EAM (force field) predicts that MoAu (#166) has an alloy formation energy referenced to the Im-3m phases of molybdenum and gold of 286.2 meV/atom.